Computed values

According to AM05, a neutral interstitial Ar atom in Cs3RbAg2Bi2 (Pm, monoclinic) (calculated in a cell of 32 atoms) has a theoretical widest gap near the Fermi level of 0.726 eV and a theoretical gap between filled and empty levels of 0.726 eV.
At the r2SCAN level, a Bi-for-Zn substitution in Ag2ZnI4 (Pmn21, orthorhombic) (site fraction 1/4) shows a theoretical widest gap near the Fermi level of 1.004 eV and a theoretical gap between filled and empty levels of 1.004 eV.
At the r2SCAN level, a Cr-for-Cu substitution (site 1 of 2) in enargite-type Cu3SbS4 (site fraction 1/12) shows a substitution energy of -0.02 eV.
At the r2SCAN+SOC level, the (001) surface of Pd8InGa2 (Immm) (18.2 Å film) shows a work function of 4.84 eV.
At the PET-MAD-S 1.6 (machine-learned potential) level, an Y-for-Hf substitution in 1T-HfTe2 (site fraction 1/9) (remark: doubtful: it includes the strain energy of another functional's geometry) shows a substitution energy of -0.84 eV.
At the r2SCAN level, the (100) surface of CsCo2P2 (I4/mmm) (7.3 Å film) shows a density of states within about 0.2 eV of the Fermi level of 0.364 states/eV per atom, a spin polarisation near the Fermi level of -14.15 % and a largest spin moment on one atom of 1.044 μB.
According to r2SCAN, Zr3Ir2Cu (Cmmm, orthorhombic) has a density of states within about 0.4 eV of the Fermi level of 0.631 states/eV per atom.
According to r2SCAN, a 2D slab of PtSSe has a lattice constant a of 3.616 Å, a lattice constant b of 12.53 Å and a height between the outermost atoms of 2.873 Å.
At the r2SCAN+D3(BJ) level, a Bi-for-Ta substitution in TaPt2Se6 (P-3m1, trigonal) (site fraction 1/4) shows a substitution energy of 1.79 eV.
At the r2SCAN level, the (10-10) face of Sc4RuZnGa2 (R-3m, rhombohedral) (film thickness 5.3 Å) shows a surface energy of 1.62 J/m².
At the r2SCAN level, a neutral Cu-on-Ag antisite in AuAgCuIn (P3m1, trigonal) (calculated in a cell of 36 atoms) (remark: doubtful: the cells may differ in a second way, such as a distortion that only some of them made, so their differences needn't come from the stated change) shows a largest shift of a host atom of 0.320 Å.
According to HSE06, LaIrZn11 (P-1, triclinic) has a density of states within about 0.4 eV of the Fermi level of 0.281 states/eV per atom.
According to r2SCAN+SOC, a Cd-for-Zn substitution in Pd9Cu2Zn (P4/mmm, tetragonal) (site fraction 1/4) has a density of states within about 0.4 eV of the Fermi level of 0.863 states/eV per atom.
At the LDA level, the (1 0 0) face of Rb3AuSn4 (Pmmn, orthorhombic) (film thickness 17.7 Å) shows an ionization energy of 2.88 eV.
At the HSE06 level, a neutral Ir-on-Ti antisite in TiIrO4 (Pmn21, orthorhombic) (48 atoms per supercell, pure elements as reference) (remark: doubtful: it includes the strain energy of another functional's geometry) shows a formation energy of 7.20 eV.
At the r2SCAN+D3(BJ)-ATM level, the (0 1 0) face of SrCuInSe3 (P21/m, monoclinic) (film thickness 8.1 Å) shows a theoretical smallest direct gap of 1.644 eV.